First-principles data

compound  symmetry  system  method  remark  result  lab value
PbMg₂Se₂Te  Immm  -  DFT-HSE06  -  calculated smallest direct gap 1.860 eV  -
C₄H₅N₃O₅  P1̄  -  r²SCAN+D3(BJ)  -  calculated smallest direct gap 2.863 eV  -
SnTe2  R-3m  -  DFT (LDA)  -  average DOS within approximately ±0.2 eV of the Fermi level 0.527 states/eV per atom  -
Ca₂HgO₃  P3̄m1  -  WC  doubtful  hole conductivity effective mass (directional harmonic mean) 0.744 m_e  -
Si₇C₅Ge₂  R3m  under 4 GPa pressure  r²SCAN+rVV10  -  average DOS within approximately ±0.4 eV of the Fermi level 0.161 states/eV per atom  -
CsPdC2N2Br  I4/mmm  at 8 GPa  r²SCAN0  -  calculated smallest direct gap 2.923 eV  -
LiYbSe₂  R3̄m  -  DFT-HSE06  without LO-TO splitting  top zone-centre optical mode 252 1/cm  -
CsTlSe  P4/nmm  -  DFT-r2SCAN  -  average volume per atom 39.0 A^3/atom  -
Y₆Cu₄AgAu  I4/mmm  -  MACE-MPA-0 (machine-learned potential)  -  G_VRH 34.19 GPa; Hill-averaged Young's modulus 88.34 GPa; C11 118.2 GPa; C12 43.72 GPa; C13 51.09 GPa; C33 108.7 GPa  -
La2Co2PbGe3Si2  C2  -  DFT-r2SCAN  -  lattice parameter along the a axis 6.228 Å; b-axis lattice constant 9.902 Å; c-axis length 6.240 Å; crystallographic density Dx 7.573 g/cc; mean nearest-neighbour distance 2.469 Å  -
Ta2WFe  P4/mmm  spins alternating (100) planes  DFT-PBEsol  -  average volume per atom 15.3 A^3/atom  -
Zr₄FeN₂  Cmcm  ferromagnetic  DFT-HSE06  -  calculated E_gap 0.00 eV  -
Pt₂Cu₂Al  R3̄m  -  r²SCAN+rVV10  -  average DOS within approximately ±0.2 eV of the Fermi level 0.545 states/eV per atom  -
MgHg₃S₄  R3m  (112̄0) biaxial strain, ε = +1.5%  DFT-PBEsol  -  calculated E_gap 0.00 eV  -
TiRuRhB  F4̄3m  -  MS1  -  average volume per atom 12.1 A^3/atom  -
Cd7BeS6Se2  P3m1  +2% biaxial strain in the (11-20) plane  DFT-HSE06  -  lattice parameter along the a axis 4.161 Å; c-axis length 27.68 Å; crystallographic density Dx 4.686 g/cc; mean nearest-neighbour distance 2.497 Å; shortest center-to-vertex distance in the Cd coordination polyhedron 2.547 Å; maximum distance from Cd to its first-shell neighbors 2.676 Å  -
MnO  P6₃mc  -  DFT (LDA)  -  average DOS within approximately ±0.2 eV of the Fermi level 0.423 states/eV per atom; electron spin polarization in an energy window around EF -32.82 %; largest atomic spin magnetic moment 3.916 μ_B  MnO (Fm-3m): ordered moment 5 μB (for Mn, neutron diffraction)
NaUO₃  Pm3̄m  -  DFT-r2SCAN  -  effective mass of electrons 1.30 m_e  -
YSeF  P6₃/mmc  at the lattice parameters of YSF  r²SCANh  -  calculated E_gap 2.99 eV  -
Sc₆TeO₄  C2/m  -  DFT-HSE06  -  calculated E_gap 0.00 eV  -
TaRu  P4/mmm  +1% biaxial strain in the (100) plane, other dimensions held  DFT-HSE06  -  calculated E_gap 0.00 eV  -
TaMnNi2  I4/mmm  on the lattice of TaMnPt2  DFT-r2SCAN  -  magnetic moment per atom 0.84 Bohr magnetons per atom  -
Ta₄Ti₃W  P4/mmm  -  DFT-PBEsol  -  average volume per atom 16.8 A^3/atom  -
Rb₃K₃Cd₆AsP₅  P31m  -  SCAN0  -  calculated smallest direct gap 1.609 eV  -